Si0.5Ge0.5(100), with OH on each dimer's Si and H on its Ge, on alternate sides of the row, band of the skeletal bend at Mo bonded to Cl and three O (one mode per cell) at the reacting site after the step O-H* + MoO2Cl2 → O-MoO2Cl* + HCl, 1.2 nm² cell
functional: DFT (PBEsol)
remark: one random arrangement of the alloy; the product may have lower forms
harmonic normal-mode frequency: 325 cm⁻¹

α-cristobalite SiO2(101) with 4.9 single silanols per nm², band of the rock of CH3 bonded to O (2 modes per cell) at the reacting site after the step O-HfCl3* + MeOH → O-HfCl2(OMe)* + HCl (earlier: HfCl4 binds at O-H and loses Cl as HCl), 1.6 nm² cell
functional: r²SCAN+rVV10
remark: such values missed their lab check in r2SCAN+rVV10; the product may have lower forms
mean harmonic wavenumber weighted by IR intensity: 1180 cm⁻¹
harmonic frequency with H replaced by D: 911 cm⁻¹

beta-Ga2O3 in C2/m, Be on Ga's site next to interstitial Li, charge 0, at a 4-fold site of Ga, Cs symmetry, local vibrational mode: the 2nd highest of 2, shared by the defect's Li and Be
functional: DFT (r2SCAN)
remark: its lab check passed, but had no case like this
mode frequency (harmonic): 901 cm⁻¹
ω_harm (⁶Li substituted for ⁷Li at the defect Li): 927 cm⁻¹

clean (111) surface of iridium, band of the rock of CH2 bonded to two Ir (mixed with the in-plane vibration of H bonded to three Ir; one mode per cell) at the reacting site after the step Me* → CH2* + H* (earlier: Me is adsorbed alone), supercell cross-section 1.0 nm²
functional: r²SCAN+rVV10
remark: such values missed their lab check in r2SCAN+rVV10; other bonds also changed, which the equation doesn't show; the product may have lower forms
harmonic normal-mode frequency: 724 cm⁻¹
harmonic frequency with H replaced by D: 540 cm⁻¹

baddeleyite (zirconium oxide), zirconium-site scandium next to zirconium-site silicon, charge -1, C1 symmetry, local vibrational mode: the highest of 3
functional: DFT (r2SCAN)
remark: its lab check passed, but had no case like this
mode frequency (harmonic): 902 cm⁻¹
harmonic wavenumber for ²⁸Si → ³⁰Si isotopic substitution at the Si atom of the defect: 892 cm⁻¹
harmonic vibrational frequency with ¹⁸O substituted for ¹⁶O at an O site 1.64 Å from the defect Si atom: 890 cm⁻¹

β-Si3N4(0001) with 6.0 NH2 and 6.0 NH per nm², band of the antisymmetric Si-N stretch of NH bonded to two Si (one mode per cell) at the reacting site after the step N-H* + Si(nPr)(OMe)3 → N-Si(nPr)(OMe)2* + MeOH, 1.5 nm² cell
functional: rev-vdW-DF2
remark: such values missed their lab check in r2SCAN+rVV10; the product may have lower forms
harmonic normal-mode frequency: 947 cm⁻¹

bare amorphous InGaZnO4, band of the Ga-O stretch of O bonded to Al and Ga (mixed with the Al-O stretch of O bonded to Al and Ga; one mode per cell) at the reacting site after the step AlMe2* → AlMe* + Me* (earlier: AlMe3 monomer dissociates at its bond to Me), 1.2 nm² cell
functional: DFT (PBEsol)
remark: such values missed their lab check in r2SCAN+rVV10; one small patch, and a learned potential made the glass; the product may have lower forms
harmonic normal-mode frequency: 515 cm⁻¹

zinc-blende indium monophosphide, phosphorus-site carbon next to a phosphorus vacancy defect, charge 0, C1 symmetry, local vibrational mode: the highest of 3, mainly a stretch of In-C
functional: PBEsol at r²SCAN's lattice
vibrational wavenumber in the harmonic approximation using a cell with 64 sites and a single k point: 561 cm⁻¹

Si(111) with each topmost Si atom capped by a single OH group, gain peak (mostly the O-H stretch of OH bonded to Hf and Si; the lower in wavenumber of 2 such) in the infrared difference spectrum (after less before, reacting groups only, field normal to the surface, 20 cm-1 line width) of the step O-H* + HfCl4 → O-HfCl3* + HCl, supercell cross-section 1.2 nm²
functional: r²SCAN+rVV10
remark: an idealized termination; the product may have lower forms
harmonic normal-mode frequency: 3665 cm⁻¹

AlN(101̄0) with 1 ML NH₂ atop surface Al and 1 ML H atop surface N (one per site), band of the wag of NH2 bonded to Hf (mixed with the rock of NH2 bonded to Hf; one mode per cell) at the reacting site before the step N-H* + N-Hf(NH2)3* → (N)2Hf(NH2)2* + NH3 (earlier: HfCl4 binds at N-H and loses Cl as HCl, then NH3 replaces the grafted group's Cl with NH2, releasing HCl (three times)), supercell cross-section 0.9 nm²
functional: rev-vdW-DF2
remark: less sure, as it couples to atoms that were held
harmonic normal-mode frequency: 402 cm⁻¹

clean (111) surface of rhodium, band of the antisymmetric N-C stretch of CH3 bonded to N (mixed with the rock of CH3 bonded to N; the higher in wavenumber of 2 such; one mode per cell) at the reacting site before the step NMe2* + H* → HNMe2 (earlier: HNMe2 dissociates at a bond to H), supercell cross-section 1.0 nm²
functional: DFT (PBEsol)
remark: such values missed their lab check in r2SCAN+rVV10
harmonic normal-mode frequency: 1123 cm⁻¹

(001) facet of monoclinic HfO₂ hydroxylated to 7.6 bridging OH sites per nm², band of the bend of OH bonded to two Hf (the 3rd highest in wavenumber of 4 such; 2 modes per cell) at the reacting site before the step O-H* + (O)2HfCl2* → (O)3HfCl* + HCl (earlier: HfCl4 binds at O-H and loses Cl as HCl, then the grafted group loses Cl as HCl to another O-H; one surface proton had also moved), supercell cross-section 1.1 nm²
functional: rev-vdW-DF2
remark: such values missed their lab check in r2SCAN+rVV10
mean harmonic wavenumber weighted by IR intensity: 708 cm⁻¹